| formula | space group | case | theory | remark | result |
|---|---|---|---|---|---|
| MnSb₄O₁₂ | P2, monoclinic | - | r²SCAN+U | the magnetic order is undecided | highest magnetic moment on any atom 2.73 Bohr magnetons; magnetic polarization J 0.17 T; energy advantage of parallel spin alignment over the best alternative arrangement 0.0 meV per magnetic atom |
| Ca₃UO₆ | R3̄, rhombohedral | - | hybrid DFT (HSE06) | without LO-TO splitting | highest optical phonon frequency at Γ 754 cm-1 |
| Zr₁₀In₃Bi₃ | P6̄2m, hexagonal | - | r²SCAN+rVV10, with independent particles | - | extinction coefficient k of the film at 193 nm 2.23; 193 nm refractive index (RI) of the film 1.87 |
| ScCuSi | Pnma | (101) surface | DFT (r2SCAN) | - | work function 3.47 eV |
| HfPdAu₂ | Pmmn, orthorhombic | - | DFT (r2SCAN) | - | crystallographic density D_x 16.36 g/cm^3; formation energy ΔE_cp relative to the most competing phases -14 meV per atom; atomization energy per atom 4.98 eV per atom; density of states at the Fermi level 0.39 per eV per atom |
| cubic Laves phase HfW₂ | - | - | r²SCAN, with independent particles | - | extinction coefficient k of the film at 193 nm 2.40; 193 nm refractive index (RI) of the film 2.28; thickness for OD 3 at 193 nm 43 nm |
| KNdTe₂ | R3̄m, rhombohedral | temperature: 300, mass of: K, mass: 132.9 | Boltzmann equation in r²SCAN+rVV10, with K's mass set to 132.9 | - | κ_l,avg (300 K, BTE, r2SCAN, mass of one element modified) 2.25 W m⁻¹ K⁻¹; largest principal value of the r2SCAN BTE lattice thermal conductivity tensor at 300 K with the mass of one element artificially altered 2.53 W m⁻¹ K⁻¹; lattice thermal conductivity along the least conductive direction at 300 K (BTE, r2SCAN, one element's atomic mass modified) 1.71 W m⁻¹ K⁻¹; κ_L,max/κ_L,min at 300 K (r²SCAN, BTE, mass of one element modified) 1.48; isotopically pure average lattice thermal conductivity at 300 K (r2SCAN, BTE, one element's mass changed) 2.28 W m⁻¹ K⁻¹; mean relative phonon linewidth at 300 K (BTE, r2SCAN, one element's mass changed) 1.62 % |
| InSbSe | Pnma, orthorhombic | - | r²SCAN+rVV10 | - | crystallographic density D_x 5.92 g/cm^3; formation energy ΔE_cp relative to the most competing phases -20 meV per atom; atomization energy per atom 3.17 eV per atom |
| Cs₄FeGa₃S₈ | P1, triclinic | - | Boltzmann equation in r²SCAN | - | proportion of κ_L due to wave-like phonon tunnelling at 300 K (Boltzmann equation, r2SCAN) 10.00 %; mean relative phonon linewidth at 300 K (BTE, r2SCAN) 4.50 % |
| Sc8N5 | R-3m | - | DFT (r2SCAN) | - | phonon-limited resistivity at 300 K along the most conductive direction (r2SCAN, with any spin-orbit correction) 24.46 uOhm cm |
| AgBiO₂ | P2₁/m, monoclinic | - | r²SCAN+rVV10 | - | enthalpy of formation -0.88 eV per atom |
| MnZr₂Se₄ | C2/m, monoclinic | - | DFT (r2SCAN) | - | B_0 63 GPa |
| CdZnSeS | R3m, rhombohedral | - | strained cells' stresses (r²SCAN) | - | P-wave modulus M as provided to AMSET 89 GPa |
| Ni2SbTe | P-6m2 | temperature: 300 | Boltzmann equation in r²SCAN | - | mean relative phonon linewidth at 300 K (BTE, r2SCAN) 2.63 %; proportion of κ_L due to wave-like phonon tunnelling at 300 K (Boltzmann equation, r2SCAN) 3.86 % |
| monoclinic Rb₂MoO₄(100) slab | - | - | DFT (r2SCAN) | - | surface formation energy 0.22 J/m^2 |
| Ta₂O₂(Se₂O₅)(SeO₃)₂ | Pc, monoclinic | temperature: 300 | PET-MAD, anharmonic (SCPH), on a structure that the potential relaxed and DFT didn't | - | minimum static SCPH frequency in the supercell at 300 K with a machine-learning interatomic potential 6 cm-1; static frequency of the softest cell-doubling mode at 300 K (SCPH, machine-learned potential) 6 cm-1; lowest static optical phonon frequency at Γ, if that mode is polar (SCPH, ML potential, 300 K) 30 cm-1; anharmonicity measure σ including zero-point motion at 300 K from SCPH with a machine-learned potential 0.28; SCPH phonon free energy at 300 K using a machine learning interatomic potential 32.8 meV per atom; lowest temperature of dynamical stability from SCPH with an MLIP 290 K |
| NiAuSn₂ | P3̄m1, trigonal | - | DFT (r2SCAN) | - | atomic volume 19.5 Å³ per atom |
| Lu₂S₃ | R3̄c, rhombohedral | - | r²SCAN, Reuss's bound at 300 K | - | r2SCAN Reuss-averaged bulk modulus at 300 K 79.8 GPa |
| MgSiF6 | R-3 | - | DFT (r2SCAN) | - | atomic volume 11.2 Å³ per atom |
| BaMg₂Sn₂ | P4/nmm, tetragonal | - | DFT (r2SCAN) | - | minimum eigenvalue of the electron-phonon resistivity tensor ρ_e-ph at 300 K 37.01 uOhm cm |
| Cd4TeSe3 | P-43m | temperature: 300, carriers: electrons, doping: 18 | DFT (r2SCAN) | - | theoretical E_gap with SO coupling 0.80 eV |
| KCa2Nb3O10 | P21/m | - | r²SCAN with the gap of HSE06, with independent particles | - | largest principal value of the long-wavelength refractive index n_∞ 2.05; single-oscillator energy E_0 8.7 eV |
| Sc₂UO₆ | P321, trigonal | temperature: 300 | DFT (r2SCAN) | - | r2SCAN-BTE phonon thermal conductivity at 300 K, maximised over all directions 3.85 W m⁻¹ K⁻¹; isotopically pure average lattice thermal conductivity at 300 K (r2SCAN, BTE) 3.67 W m⁻¹ K⁻¹; four-phonon contribution to the total scattering rate of heat-carrying phonons at 300 K (BTE, r2SCAN) 2.9 %; κ-weighted median phonon MFP (r2SCAN, BTE, 300 K) 31.8 nm; phononic thermal conductivity κ_ph parallel to the crystallographic a axis at 300 K from the BTE at the r2SCAN level 3.57 W m⁻¹ K⁻¹; b-axis lattice thermal conductivity at 300 K from the Boltzmann transport equation with r2SCAN 3.57 W m⁻¹ K⁻¹ |
| Cs2AgYBr6 | I4/m | temperature: 300 | Boltzmann equation in the hybrid HSE06 | - | average phonon linewidth as a percentage of frequency at 300 K from a BTE calculation at the HSE06 level 32.84 % |
| CaAl₂O₄ | Fd3̄m, cubic | - | DFT (r2SCAN) | - | ε(0) 9.5 |
| wolframite-type MgMoO₄ | - | temperature: 300, grain: 20 | Boltzmann equation in PBEsol | - | mean κ_L at 300 K (BTE, PBEsol) 6.12 W m⁻¹ K⁻¹; smallest principal value of the PBEsol BTE lattice thermal conductivity tensor at 300 K 3.99 W m⁻¹ K⁻¹; PBEsol-BTE phonon thermal conductivity anisotropy factor (maximum/minimum) at T = 300 K 2.18; mean frequency-normalised phonon broadening at 300 K from Boltzmann transport with the PBEsol functional 2.10 %; interband tunnelling share of κ_lat at 300 K (Boltzmann equation, PBEsol functional) 7.00 %; average lattice thermal conductivity for a grain size of 20 nm at 300 K (BTE, PBEsol) 3.47 W m⁻¹ K⁻¹ |
| FeCrTeO6 | P42nm | - | r²SCAN+U, at 300 K with vibrations | - | r2SCAN+U volume at 300 K including vibrational effects 10.72 Å³ per atom |
| Mg₃Hg₂Se₅ | Imm2, orthorhombic | - | DFT (r2SCAN) | - | enthalpy of formation -0.97 eV per atom |
| Ca₆BiO₈ | Fm3̄m, cubic | - | Meep, on r²SCAN | - | 365 nm extinction ratio as a wire-grid polarizer 1.7 dB; pass-axis transmittance of the wire grid at 365 nm 89 % |
| Er₂Mo₂Si₂C | C2/m, monoclinic | - | DFT (r2SCAN) | - | B_0 151 GPa |
| Mg2Pd4AlSn | R-3m | - | DFT (r2SCAN) | - | crystallographic density D_x 8.16 g/cm^3; formation energy ΔE_cp relative to the most competing phases 4 meV per atom; atomization energy per atom 4.08 eV per atom; density of states at the Fermi level 0.28 per eV per atom |
| Na2SiO3 | Cmc21 | - | at 0 K, r²SCAN | - | largest linear electro-optic coefficient at constant strain 0.40 pm/V; largest clamped electro-optic figure of merit n³r/ε with ε along the field 0.23 pm/V; maximum clamped electro-optic figure of merit n³r 1.44 pm/V |